Simulation summary

| Formula | Space group | Case | Theory | Remark | Result |
|---|---|---|---|---|---|
| Ru2Al3 | I4/mmm, No. 139 | vacancy-mediated palladium diffusion, Pd substituting for Al together with an Al vacancy as the initial state, whose lowest-energy solute-vacancy complex places Pd on an Ru site | RPBE on r2SCAN geometries | not checked against measurements; the host rearranges differently round the pair and the lone vacancy | solute-vacancy binding energy (positive if they attract) 0.50 eV |
| Ti on Si's site near the interface of pseudomorphic Si0.75Ge0.25 on Si(001) | - | 2.0 Å on the Si side of interface 1, site bonded to 4 Si atoms | r²SCAN | one site in one model | effective correlation energy U (charge 0) 1.21 eV |
| Pd(100) surface carrying 19.8 adsorbed chlorine atoms per nm², with no termination before adsorption | - | 1.21 nm² supercell | r2SCAN+rVV10 | a rebuilt layer, which a real surface needn't reach; its electronic state is in doubt; r2SCAN+rVV10's magnetism here may be an artefact; this method missed its lab check on level shifts | work function 6.09 eV; change in work function from the unmodified surface 0.96 eV |
| O vacancy with 2 neighboring O replaced by 2 N, near the a-La2O3/a-SiO2 interface | - | at a depth of 1.8 Å in amorphous La2O3 from interface 1 | r²SCAN | one site in one model; shallow levels aren't counted; involves a charge at which two N have bonded as N2 or its anion; the defect moves or rebonds away from this site; includes a wider rearrangement of the stack | stable charge with the Fermi level at the VBM of amorphous La2O3 6 e; stable charge with the Fermi level at the CBM of amorphous La2O3 0.00 e |
| polar orthorhombic (Pca21) Hf0.5Zr0.5O2 with Na on 6.25% of the cation sites and compensating vacancies on 4.69% of the O sites | - | stress-free, one quasi-random Hf15Zr15Na2O61 cell, single domain, axis 1 the long one and 3 along the polarization as counted from fluorite | r2SCAN+rVV10 | not checked against measurements | elastic constant C44 65 GPa; elastic constant C55 65 GPa; elastic constant C66 85 GPa |
| Cl-substituted InAs (F-43m, 3.12% Cl occupancy on the As site, 5.6×10²⁰ cm⁻³) | - | periodic array of neutral dopants, at the undoped r2SCAN+rVV10 lattice, site symmetry mm2 | r²SCAN | not checked against measurements; the host is distorted throughout the cell | linear lattice strain per dopant density -0.40 Å³; calculated change in the band gap from the dopants' lattice strain alone 0.004 eV |
| Si–H bond cleavage in the silicon cluster model SiH(SiH3)2-H by HF2⁻ in aqueous solution | - | 1 explicit waters beyond the reactants, c(etchant) = 1 mol/L, associative | DLPNO-CCSD(T)/CBS//B3LYP-D4 plus ωB97M-V/SMD solvation | this method missed its lab check; no saddle was found, so a constrained structure stands in for it; with so few waters the separated reactants lie too high, so the etchant seems too reactive | Gibbs energy of the second transition state relative to the separated reactants (Si-H breaks and H transfer, 25 °C) 92.4 kJ/mol |
| tetragonal (P42/nmc) Hf0.75Zr0.25O2 with Ti on 3.12% of the cation sites | - | stress-free, one quasi-random Hf23Zr8TiO64 cell | r2SCAN+rVV10 | - | effective coordination number of Ti 4.1; mean bond length of Ti 1.880 Å; effective coordination number of Hf 6.6; mean bond length of Hf 2.136 Å; effective coordination number of Zr 6.7; mean bond length of Zr 2.153 Å |
| w-aluminum nitride | - | Ga(Al)-V(N) pair, charge 0, spin 1/2, about C1 symmetry, nucleus: Al with 3 N at 1.88 to 1.91 Å, 3.09 Å from the atom with the most spin | DD-PBE0 on HSE06 geometries | - | quadrupole coupling eQVzz/h of ²⁷Al 9.16 MHz; net spin on the atom (in its Voronoi cell) 0.123 electrons |
| amorphous In-Ga-Zn oxide (In:Ga:Zn = 1:4:1) | - | O atom (bonded to 1 In, 1 Ga and 1 Zn; 3.64 Å from the defect) at interstitial H (charge +1; as a hydroxyl; nearest metals Ga at 2.4 Å, Ga at 2.4 Å, Zn at 2.4 Å, Ga at 2.8 Å and Zn at 3.1 Å) | r²SCAN | not checked against measurements; a learned potential made the glass; without the cell's charged background, about 0.2 eV higher per unit of positive charge; with the core hole its sign may differ | initial-state O 1s binding-energy shift (relative to its element's mean in the defect-free film) 0.17 eV; initial-state O 1s binding-energy shift (relative to the same atom without the defect) 0.19 eV |
| amorphous InGaZnO_x (In/Ga/Zn molar ratio 2/1/2) | - | O atom (bonded to 2 In and 2 Zn at 1.87 to 2.17 Å), defect-free, melt-quenched sample 5 | LAK on r2SCAN geometries | such values missed their lab check; a learned potential made the glass | quadrupole coupling C_Q of ¹⁷O -2.14 MHz |
| bare (110) surface of GaAs | - | etch step *GaF2 + HF(g) → *GaF2-F + H (on 1 As), where F is shared with Ga (HF splitting its H-F bond; once the site has reacted with 2 HF), cell area 1.35 nm² | r2SCAN+rVV10 | - | change in the cell's outward dipole (with the products adsorbed, from the surface before the step) 0.00 e Å |
| amorphous InGaZnO_x (In/Ga/Zn molar ratio 10/1/1) | - | O atom (neighbours In at 2.08 Å (which has 5 O), In at 2.18 Å (5 O), In at 2.27 Å (4 O), In at 2.35 Å (5 O); 2.91 Å from the defect) at an O vacancy holding two H (charge 0; as two H on metals; the missing O was bonded to 2 In and 1 Ga; nearest metals In at 1.8 Å, In at 2.1 Å, Ga at 2.9 Å, In at 3.2 Å and In at 3.5 Å) | HSE06 on r2SCAN geometries | such values missed their lab check; a learned potential made the glass | quadrupole coupling C_Q of ¹⁷O 2.44 MHz; field-gradient asymmetry η 0.65 |
| (101) surface of α-cristobalite SiO2 with 4.9 Q³ silanols/nm² | - | band of the Si-O stretch of OH bonded to Si (mixed with the bend of OH bonded to Si; motion of the slab's own bonds; the higher in wavenumber of 2 such; 2 modes per cell) at the reacting site before the step O-H* + Hf(MeCp)2Me(OMe) → O-Hf(MeCp)2Me* + MeOH, 1.6 nm² surface cell | GGA-PBEsol | such values missed their lab check in r2SCAN+rVV10 | harmonic wavenumber (intensity-weighted mean) 949 cm-1 |
| HfC (hafnium carbide) | Fm-3m, No. 225 | Ir(i) defect | r²SCAN | not checked against measurements; it pushes an atom of C off its site | solution energy (against bulk Ir) 8.11 eV |
| reaction Ru(CH2CHCHCH2)(PhEt)* → Ru(CH2CHCHCH2)* + PhEt* on Ru(0001) precovered with 3.8 NH per nm² | - | 1.59 nm² cell, PhEt: ethylbenzene | optB88-vdW//rev-vdW-DF2 | the same calculation in rev-vdW-DF2 missed its lab check on clean surfaces' barriers; a bond is so stretched that an adsorbate may be little more than its pieces | activation barrier from the adsorbed reactant 0.25 eV |
| aminated (001) surface of monoclinic HfO2 with 3.8 bridging NH2 and 3.8 bridging OH groups per nm² | - | surface Hf atom (bonded to 6 O, and to F of the adsorbate; 1.6 Å below the adsorbate-free surface's top heavy atom) beside reacted WF6 (split into F5H2NW (with NH2 from the slab, on Hf and O) and F (on Hf)), θ = 0.95 nm⁻² | r2SCAN ΔSCF on r2SCAN+rVV10 geometries | its lab check passed, but had no case like this; the surface is metastable, as it has a lower form; other products may be lower; less sure for a transition metal in a compound | core-level Hf 4f7/2 binding-energy shift (relative to the substrate's own line) 0.44 eV; initial-state part of the Hf 4f7/2 shift (relative to the substrate's own line) 0.29 eV; final-state (screening) part of the Hf 4f7/2 shift (relative to the substrate's own line) 0.15 eV |
| rutile SnO2 | P42/mnm | Rh on Sn's site, charge 0, spin 1/2, about D2h symmetry, nucleus: Sn with 6 O at 2.06 to 2.07 Å, 3.7 Å from the atom with the most spin, mean of 4 alike | DD-PBE0 on HSE06 geometries | - | net spin on the atom (in its Voronoi cell) 0.000 electrons |
| amorphous In-Ga-Zn oxide (In:Ga:Zn = 1:3:6) | - | O atom (bonded to 1 In, 1 Ga and 1 Zn at 1.85 to 2.24 Å), defect-free, quenched sample 6 | LAK on r2SCAN geometries | such values missed their lab check; a learned potential made the glass | quadrupole coupling C_Q of ¹⁷O 5.30 MHz |
| oxygen vacancy with added NH near the interface of monoclinic HfO2(001) on amorphous SiO2 | - | distance to interface 1 = 0.7 Å, in m-HfO2 | r²SCAN | one site in one model; the passivant doesn't stay bonded at the defect; the same calculation in HSE06 missed its lab check | transition level above valence band of monoclinic HfO2 (+3/+2) 0.81 eV; transition level above valence band of monoclinic HfO2 (0/-2) 4.02 eV |
| MoF6* + Zn* → MoF5* + ZnF* on Mo(110) (14.3 Zn/nm² precoverage) | - | supercell area of 1.12 nm² | harmonic transition-state theory on rev-vdW-DF2 | this method missed its lab check on clean surfaces' barriers; the barrier may be too low, as DFT didn't follow the whole path; DFT didn't follow the whole path; may be too fast, as any rise to the separated fragments isn't counted | log10 of the forward rate constant in s⁻¹ (200 °C, per site at unit coverages) 7.7; log10 of the forward rate constant in s⁻¹ (300 °C, per site at unit coverages) 8.3; log10 of the forward rate constant in s⁻¹ (400 °C, per site at unit coverages) 8.8 |
| amorphous Ga-Zn oxide (Ga:Zn = 1:5) | - | Zn atom (bonded to 4 O at 1.88 to 2.05 Å), defect-free, quenched sample 6 | r2SCAN with semicore states | such values missed their lab check; a learned potential made the glass | quadrupole coupling C_Q of ⁶⁷Zn 20.5 MHz |
| H3PO4-assisted hydrolysis of the Si–O bond in Si(OH)3-OTi(OH)3 (titanium silicate cluster model) in aqueous solution | - | 3 extra explicit H2O, [etchant] = 1 M, associative pathway | ωB97M-V/C-PCM//B3LYP-D4 | this method missed its lab check; the metal has fewer neighbors than in many solids, so may react far more easily than its film; the metal may hold too few waters; forms with a further bridge, which can be much lower, were left out | Gibbs energy barrier at 25 °C (largest rise from the reactants or any minimum reached first) 77.7 kJ/mol; log10 of the Eyring rate per bond in s⁻¹ (25 °C, 1 mol/L of etchant) -0.8 |
| diamond cubic silicon | Fd-3m, No. 227 | In(Si)-Fe(i) pair, N↑ − N↓ equivalent to 4 μB at q = +1 and 3 μB at q = 0 | HSE06 | - | transition level above valence band (+1/0) 0.17 eV; transition level below conduction band (+1/0) 0.97 eV |
| baddeleyite (zirconia) | - | Hf(Zr)-Ti(Zr) pair, charge -1, spin 1/2, about C1 symmetry, nucleus: Ti with 7 O at 2.03 to 2.34 Å, part of the defect and with the most spin | HSE06 | transition-metal guests' couplings missed their lab check; much of the isotropic part may be the PAW potential's error; the orbital term is left out, and may be large | isotropic ⁴⁷Ti hyperfine coupling a 43.3 MHz |
| ordered Hf0.5Zr0.5O2 | Pc, No. 7 | Al(Zr)-F(O) pair, polar orthorhombic phase, Hf and Zr in alternate (001) planes, charge +1, spin 1/2, on the O site with 2 Hf and 1 Zr at a mean 2.11 Å, about C1 symmetry, nucleus: O with 1 Al at 1.89 Å, 1 Hf at 2.30 Å and 1 Zr at 2.60 Å, with the most spin | r2SCAN on HSE06 geometries | a lower, rearranged state exists; in a test radical the isotropic part was over 25% off the all-electron value | isotropic ¹⁷O hyperfine coupling a -89.1 MHz; axial ¹⁷O hyperfine coupling b (A∥ = a + 2b) -103 MHz |
| aqueous oxidation of the Si-B bond of SiH2(OH)-BH3⁻ (a cluster model of boron-doped silicon) by peracetic acid with HF | - | microsolvated by 3 additional waters, 1 M etchant with its components preassociated, oxidation in a single step | r2SCAN-D4/SMD//B3LYP-D4 | this method missed its lab check; the change with temperature is unreliable; another of the molecules may react from a side branch more easily | log10 of the Eyring rate per bond in s⁻¹ (80 °C, 1 mol/L of preassociated etchant) 4.8 |
| NiSi2 (nickel disilicide) | Fm-3m, No. 225 | fluorine atoms randomly occupying silicon lattice sites, c = 2.9/100 per lattice site, or 4% relative to Si sites only, static ions, directional average | r2SCAN + Kubo-Greenwood on PBEsol geometries | many defects may have changed form on relaxing; not fully relaxed | residual resistivity 88.5 μΩ cm; residual resistivity per defect concentration 31 μΩ cm per % of sites |
| zinc blende gallium phosphide | - | O(P)-Si(Ga) pair, charge state 0, Cs symmetry | RPBE at r2SCAN's lattice | - | bond length Si-O (at the defect, 64-site cell, one k-point) 1.642 Å |
| amorphous Si3N4 terminated with 4.3 F and 4.3 NH per nm² | - | W atom (bonded to 6 F, and to N of the surface) of intact adsorbed WF6, θ = 0.86 nm⁻² | r2SCAN ΔSCF on r2SCAN+rVV10 geometries | not checked against measurements; one small patch, and a learned potential made the glass; the surface is metastable, as it has a lower form; at best metastable, as a reacted form is lower; less sure for a transition metal in a compound | initial-state part of the W 4f7/2 shift (relative to W bonded to 6 F in gaseous WF6) -1.38 eV |
| bare GaN(10-10) surface | - | surface Ga atom (bonded to 3 N, and to N of the adsorbate; level with the adsorbate-free surface's top heavy atom) beside intact adsorbed NH3, θ = 1.01 nm⁻² | HSE06 ΔSCF on r2SCAN+rVV10 geometries | its lab check passed, but had no case like this; its calibration, in a metal, may not carry over | core-level Ga 2p3/2 binding energy (from the vacuum level of the adsorbate-free surface, calibrated to one measured line) 1121.91 eV |
| amorphous GaZnO_x (Ga/Zn = 1/2) | - | Zn atom (bonded to 4 O; 3.39 Å from the defect) at interstitial H (charge -1; as H on metal; nearest metals Zn at 1.7 Å, Ga at 1.7 Å, Zn at 2.7 Å, Zn at 3.0 Å and Zn at 3.1 Å) | r²SCAN | such values missed their lab check; a learned potential made the glass; usually not the lowest form at this charge | quadrupole coupling C_Q of ⁶⁷Zn 23.4 MHz; field-gradient asymmetry η 0.61 |